DFT results

crystal & symmetry & observed & functional & result \\
\hline
TlOsO$_3$ & R$\bar{3}$ & - & vdW-DF-cx & computed direct band gap 0.33 eV \\
PbSn2BrF5 & Cm & - & HSE & computed direct band gap 4.03 eV \\
GeAsSe & P222$_1$ & - & HSE & computed direct band gap 2.30 eV \\
CsNaCrO$_4$ & P6$_3$ & - & r²SCAN+rVV10 & computed direct band gap 3.48 eV \\
SiP$_2$O$_7$ (silicon pyrophosphate) & R$\bar{3}$ & - & HSE & computed direct band gap 8.71 eV \\
SrCdSbH & P6$_3$mc & - & HSE & computed direct band gap 1.56 eV \\
CaMnP2O7 & P-1 & - & r²SCAN+U & computed direct band gap 4.76 eV \\
MgCO$_3$ (magnesium carbonate) & Pnma & - & GGA-PBE & computed direct band gap 4.63 eV \\
CsMgBi & P4/nmm & - & HSE & computed direct band gap 1.23 eV \\
BeF2 & I-42d & - & HSE & computed direct band gap 10.75 eV \\
Lu4B2O9 & Cm & - & PBE0 & computed direct band gap 5.55 eV; crystal density 8.14 g/cm^3; E$_{hull}$ (compound itself excluded from the hull) 53 meV per atom \\
NaTaS$_3$ & Cmcm & - & r²SCAN & computed direct band gap 0.08 eV \\
Li4Mg3CdAs4 & P-43m & - & HSE & computed direct band gap 1.97 eV \\
SnF$_3$ & R$\bar{3}$ & - & GGA-PBE & computed direct band gap 3.37 eV \\
RhTe$_6$Cl$_3$ & R$\bar{3}$c & - & HSE & computed direct band gap 1.82 eV \\
AgIr(SO$_4$)$_2$ & C2/m & - & HSE & computed direct band gap 3.64 eV \\
chalcopyrite lithium indium telluride & - & band gap = 1.5 eV (tetragonal, direct) & r²SCAN+rVV10 & computed direct band gap 1.93 eV \\
Cs$_2$AgScCl$_6$ & Fm$\bar{3}$m & - & HSE & computed direct band gap 4.92 eV \\
NaNiFeF$_6$ & R3 & - & GGA-PBE & computed direct band gap 1.42 eV \\
Cs$_2$NaBiCl$_6$ (cesium sodium bismuth chloride) & P$\bar{3}$m1 & - & r²SCAN+rVV10 & computed direct band gap 4.30 eV \\
Tl2SnSb2Se6 & P-3 & - & HSE & computed direct band gap 1.33 eV \\
RbPbCl$_3$ (rubidium lead trichloride) & P4/mbm & - & HSE & computed direct band gap 4.36 eV \\
RbLiSiP2 & Cccm & - & r²SCAN+rVV10 & computed direct band gap 1.82 eV \\
AlCr$_3$S$_6$ & Pna2$_1$ & - & r²SCAN & computed direct band gap 0.22 eV \\